compound, space group, theory, remark, result
CrFe2Pd2, I4/mmm, DFT-LDA, doubtful: the result may owe much to the strain of another method's geometry, average DOS within approximately ±0.2 eV of the Fermi level 1.171 states/eV per atom; spin polarization near the Fermi level -16.15 %; maximum local spin moment 2.374 Bohr magnetons
Sr4SnP, P4/mmm, MS1, -, volume per atom 37.6 Å³/atom